Simulation summary

Hf2Ru3Sb2 in R3m, holes
functional: r2SCAN+SOC
remark: The undoped crystal's own electrons and holes change the coefficient by 10 μV/K or more up to 10¹⁸ per cm³ at 600 K and up to 10¹⁹ at 900 K, and the second set's often at heavier doping and lower temperature too. Those values hang on the gap, and on giving electrons and holes the same relaxation time. HSE06 gives these bands a gap of 1.05 eV
Seebeck coefficient α for a doping density of 1e+18/cm³ at room temperature: 457 μV/K
Seebeck coefficient α for a doping density of 1e+19/cm³ at room temperature: 265 μV/K
Seebeck coefficient α for a doping density of 1e+20/cm³ at room temperature: 112 μV/K
Seebeck coefficient α for a doping density of 1e+21/cm³ at room temperature: 32 μV/K

monoclinic As2Se3 in P21/c, electrons
functional: r2SCAN+SOC
Seebeck coefficient α for a doping density of 1e+18/cm³ at room temperature: -617 μV/K
Seebeck coefficient α for a doping density of 1e+19/cm³ at room temperature: -419 μV/K
Seebeck coefficient α for a doping density of 1e+20/cm³ at room temperature: -226 μV/K
Seebeck coefficient α for a doping density of 1e+21/cm³ at room temperature: -61 μV/K

BaCu7K3S6 in C2/m, No. 12, free holes
functional: r2SCAN+SOC
remark: The undoped crystal's own electrons and holes change the coefficient by 10 μV/K or more up to 10¹⁸ per cm³ at 300 K, up to 10¹⁹ at 600 K and up to 10²⁰ at 900 K, and the second set's often at heavier doping and lower temperature too. Those values, of which some even have their sign reversed, hang on the gap, and on giving electrons and holes the same relaxation time. r2SCAN usually makes a gap too narrow. HSE06 gives these bands a gap of 1.12 eV
Seebeck coefficient α for a doping density of 1e+18/cm³ at room temperature: 516 μV/K
Seebeck coefficient α for a doping density of 1e+19/cm³ at room temperature: 338 μV/K
Seebeck coefficient α for a doping density of 1e+20/cm³ at room temperature: 167 μV/K
Seebeck coefficient α for a doping density of 1e+21/cm³ at room temperature: 47 μV/K

AsGaGeS in P3m1, No. 156, free holes
functional: HSE06+SOC
Seebeck coefficient α for a doping density of 1e+18/cm³ at room temperature: 443 μV/K
Seebeck coefficient α for a doping density of 1e+19/cm³ at room temperature: 250 μV/K
Seebeck coefficient α for a doping density of 1e+20/cm³ at room temperature: 91 μV/K
Seebeck coefficient α for a doping density of 1e+21/cm³ at room temperature: 26 μV/K

SSn in Cmcm, No. 63, free holes
functional: HSE06+SOC
Seebeck coefficient α for a doping density of 1e+18/cm³ at room temperature: 600 μV/K
Seebeck coefficient α for a doping density of 1e+19/cm³ at room temperature: 402 μV/K
Seebeck coefficient α for a doping density of 1e+20/cm³ at room temperature: 205 μV/K
Seebeck coefficient α for a doping density of 1e+21/cm³ at room temperature: 47 μV/K

matlockite-type SrBrF in P4/nmm, electrons
functional: r2SCAN+SOC
Seebeck coefficient α for a doping density of 1e+18/cm³ at room temperature: -418 μV/K
Seebeck coefficient α for a doping density of 1e+19/cm³ at room temperature: -226 μV/K
Seebeck coefficient α for a doping density of 1e+20/cm³ at room temperature: -81 μV/K

B6Ba in Pm-3m, No. 221, free holes
functional: HSE06+SOC
Seebeck coefficient α for a doping density of 1e+18/cm³ at room temperature: 494 μV/K
Seebeck coefficient α for a doping density of 1e+19/cm³ at room temperature: 299 μV/K
Seebeck coefficient α for a doping density of 1e+20/cm³ at room temperature: 128 μV/K
Seebeck coefficient α for a doping density of 1e+21/cm³ at room temperature: 45 μV/K

Dion–Jacobson layered perovskite CsNb3O10Sr2, free holes
functional: HSE06+SOC
Seebeck coefficient α for a doping density of 1e+18/cm³ at room temperature: 750 μV/K
Seebeck coefficient α for a doping density of 1e+19/cm³ at room temperature: 552 μV/K
Seebeck coefficient α for a doping density of 1e+20/cm³ at room temperature: 355 μV/K
Seebeck coefficient α for a doping density of 1e+21/cm³ at room temperature: 160 μV/K

AgCuGaInTe4 in I-4, No. 82, n-type carriers
functional: r2SCAN+SOC
remark: The undoped crystal's own electrons and holes change the coefficient by 10 μV/K or more up to 10¹⁸ per cm³ at 900 K, and the second set's often at heavier doping and lower temperature too. Those values hang on the gap, and on giving electrons and holes the same relaxation time. r2SCAN usually makes a gap too narrow. HSE06 gives these bands a gap of 0.90 eV
Seebeck coefficient α for a doping density of 1e+18/cm³ at room temperature: -156 μV/K
Seebeck coefficient α for a doping density of 1e+19/cm³ at room temperature: -53 μV/K
Seebeck coefficient α for a doping density of 1e+20/cm³ at room temperature: -52 μV/K

ZnCN2 in R-3m, electrons
functional: HSE06+SOC
Seebeck coefficient α for a doping density of 1e+18/cm³ at room temperature: -535 μV/K
Seebeck coefficient α for a doping density of 1e+19/cm³ at room temperature: -339 μV/K
Seebeck coefficient α for a doping density of 1e+20/cm³ at room temperature: -156 μV/K
Seebeck coefficient α for a doping density of 1e+21/cm³ at room temperature: -42 μV/K

AsCdGeP in I212121, No. 24, free holes
functional: r2SCAN+SOC
remark: The undoped crystal's own electrons and holes change the coefficient by 10 μV/K or more up to 10¹⁸ per cm³ at 900 K, and the second set's often at heavier doping and lower temperature too. Those values hang on the gap, and on giving electrons and holes the same relaxation time. r2SCAN usually makes a gap too narrow. HSE06 gives these bands a gap of 1.07 eV
Seebeck coefficient α for a doping density of 1e+18/cm³ at room temperature: 368 μV/K
Seebeck coefficient α for a doping density of 1e+19/cm³ at room temperature: 205 μV/K
Seebeck coefficient α for a doping density of 1e+20/cm³ at room temperature: 107 μV/K
Seebeck coefficient α for a doping density of 1e+21/cm³ at room temperature: 46 μV/K

Mg2Cd3TeS4 in I-4m2, electrons
functional: r2SCAN+SOC
Seebeck coefficient α for a doping density of 1e+18/cm³ at room temperature: -285 μV/K
Seebeck coefficient α for a doping density of 1e+19/cm³ at room temperature: -115 μV/K
Seebeck coefficient α for a doping density of 1e+20/cm³ at room temperature: -32 μV/K

BiSiTe3 in P-31m, No. 162, free holes
functional: r2SCAN+SOC
remark: The undoped crystal's own electrons and holes change the coefficient by 10 μV/K or more up to 10¹⁹ per cm³ at 600 K and up to 10¹⁹ at 900 K, and the second set's often at heavier doping and lower temperature too. Those values, of which some even have their sign reversed, hang on the gap, and on giving electrons and holes the same relaxation time. r2SCAN usually makes a gap too narrow. HSE06 gives these bands a gap of 0.34 eV
Seebeck coefficient α for a doping density of 1e+18/cm³ at room temperature: 356 μV/K
Seebeck coefficient α for a doping density of 1e+19/cm³ at room temperature: 197 μV/K
Seebeck coefficient α for a doping density of 1e+20/cm³ at room temperature: 107 μV/K
Seebeck coefficient α for a doping density of 1e+21/cm³ at room temperature: 47 μV/K

As2Mo2O12Sr in P21/c, No. 14, free holes
functional: r2SCAN+SOC
remark: The holes are so heavy that they may hop rather than move in bands, which the calculation assumes
Seebeck coefficient α for a doping density of 1e+18/cm³ at room temperature: 762 μV/K
Seebeck coefficient α for a doping density of 1e+19/cm³ at room temperature: 564 μV/K
Seebeck coefficient α for a doping density of 1e+20/cm³ at room temperature: 365 μV/K
Seebeck coefficient α for a doping density of 1e+21/cm³ at room temperature: 163 μV/K

rock-salt FRb, n-type carriers
functional: HSE06+SOC
Seebeck coefficient α for a doping density of 1e+18/cm³ at room temperature: -398 μV/K
Seebeck coefficient α for a doping density of 1e+19/cm³ at room temperature: -208 μV/K
Seebeck coefficient α for a doping density of 1e+20/cm³ at room temperature: -65 μV/K

cobaltite (AsCoS), free holes
functional: r2SCAN+SOC
remark: The undoped crystal's own electrons and holes change the coefficient by 10 μV/K or more up to 10¹⁸ per cm³ at 900 K, and the second set's often at heavier doping and lower temperature too. Those values hang on the gap, and on giving electrons and holes the same relaxation time. r2SCAN usually makes a gap too narrow. HSE06 gives these bands a gap of 1.73 eV
Seebeck coefficient α for a doping density of 1e+18/cm³ at room temperature: 629 μV/K
Seebeck coefficient α for a doping density of 1e+19/cm³ at room temperature: 432 μV/K
Seebeck coefficient α for a doping density of 1e+20/cm³ at room temperature: 243 μV/K
Seebeck coefficient α for a doping density of 1e+21/cm³ at room temperature: 89 μV/K

BiGaO3 in Pcca, No. 54, n-type carriers
functional: r2SCAN+SOC
Seebeck coefficient α for a doping density of 1e+18/cm³ at room temperature: -371 μV/K
Seebeck coefficient α for a doping density of 1e+19/cm³ at room temperature: -184 μV/K
Seebeck coefficient α for a doping density of 1e+20/cm³ at room temperature: -55 μV/K

O5V2 in Cc, No. 9, n-type carriers
functional: r2SCAN+SOC
Seebeck coefficient α for a doping density of 1e+18/cm³ at room temperature: -565 μV/K
Seebeck coefficient α for a doping density of 1e+19/cm³ at room temperature: -368 μV/K
Seebeck coefficient α for a doping density of 1e+20/cm³ at room temperature: -182 μV/K
Seebeck coefficient α for a doping density of 1e+21/cm³ at room temperature: -59 μV/K

BiGaO4Sr in Cmcm, No. 63, n-type carriers
functional: r2SCAN+SOC
Seebeck coefficient α for a doping density of 1e+18/cm³ at room temperature: -452 μV/K
Seebeck coefficient α for a doping density of 1e+19/cm³ at room temperature: -258 μV/K
Seebeck coefficient α for a doping density of 1e+20/cm³ at room temperature: -97 μV/K
Seebeck coefficient α for a doping density of 1e+21/cm³ at room temperature: -29 μV/K

olivine-type LiO4ScSi, free holes
functional: r2SCAN+SOC
Seebeck coefficient α for a doping density of 1e+18/cm³ at room temperature: 762 μV/K
Seebeck coefficient α for a doping density of 1e+19/cm³ at room temperature: 563 μV/K
Seebeck coefficient α for a doping density of 1e+20/cm³ at room temperature: 365 μV/K
Seebeck coefficient α for a doping density of 1e+21/cm³ at room temperature: 166 μV/K

O11Ta2W2 in R-3m, No. 166, free holes
functional: r2SCAN+SOC
Seebeck coefficient α for a doping density of 1e+18/cm³ at room temperature: 797 μV/K
Seebeck coefficient α for a doping density of 1e+19/cm³ at room temperature: 598 μV/K
Seebeck coefficient α for a doping density of 1e+20/cm³ at room temperature: 400 μV/K
Seebeck coefficient α for a doping density of 1e+21/cm³ at room temperature: 201 μV/K

FIn in P4/nmm, No. 129, free holes
functional: HSE06+SOC
Seebeck coefficient α for a doping density of 1e+18/cm³ at room temperature: -8 μV/K
Seebeck coefficient α for a doping density of 1e+19/cm³ at room temperature: -8 μV/K
Seebeck coefficient α for a doping density of 1e+20/cm³ at room temperature: -8 μV/K
Seebeck coefficient α for a doping density of 1e+21/cm³ at room temperature: 0 μV/K

AlGa2Sb3 in I-4m2, No. 119, free holes
functional: HSE06+SOC
Seebeck coefficient α for a doping density of 1e+18/cm³ at room temperature: 400 μV/K
Seebeck coefficient α for a doping density of 1e+19/cm³ at room temperature: 211 μV/K
Seebeck coefficient α for a doping density of 1e+20/cm³ at room temperature: 73 μV/K

BrH2Tb in R-3m, No. 166, n-type carriers
functional: HSE06
Seebeck coefficient α for a doping density of 1e+18/cm³ at room temperature: -620 μV/K
Seebeck coefficient α for a doping density of 1e+19/cm³ at room temperature: -423 μV/K
Seebeck coefficient α for a doping density of 1e+20/cm³ at room temperature: -237 μV/K
Seebeck coefficient α for a doping density of 1e+21/cm³ at room temperature: -102 μV/K